Simulation summary

Formula; Space group; Theory; Computed smallest direct gap [eV]
PbLa2ZrO6; R32; DD-RSH-CAM; 3.473